First-principles data

Crystal; Symmetry; Case; Theory; Calculated energy band gap [eV]; experimental value
Ga1 Ni2 Y2 (100); Immm; 8.3 Å film; DFT-HSE06; 0.00; -
Al1 La3 Mg1 (001); Cmcm; 10.9 Å film; HSE12; 0.00; -
LaCr2SiGeC; P4mm; -; DFT-r2SCAN; 0.00; -
rhombohedral KO3I; -; -; DFT-PBEsol; 2.11; KO3I (P1): optical gap 4.02 eV (single crystal, 298 K, optical absorption edge)